DFT results

compound & functional & remark & ΔE‡ from the separately adsorbed reactants [eV] \\
\hline
the reaction CCHC(C)CHO* + O* → CCHC(C)CO* + OH* on Ru(10-11) & rev-vdW-DF2 & this method missed its lab check & 1.58 \\